DFT results

amorphous InGaZnO4 of low density (5.53 g/cm³), H atom (neighbours Ga at 1.61 Å (which has 4 O), Zn at 1.71 Å (4 O); nearest O at 2.35 and 2.68 Å) at interstitial H (charge -1; as H on metal; nearest metals Ga at 1.6 Å, Zn at 1.7 Å, Ga at 3.1 Å, Ga at 3.1 Å and Ga at 3.1 Å); HSE06 on r²SCAN geometries (remark: such values missed their lab check, which had only other elements; a learned potential made the glass; usually not the lowest form at this charge); ²H QCC (C_Q): 0.087 MHz; ηQ: 0.27